Calculated properties

Formula & Space group & Case & Method & Remark & Work function [eV] \\
\hline
InGaO2 & R-3m & (11-20) surface, 7.5 Å film & DFT-r2SCAN & doubtful & 4.14 \\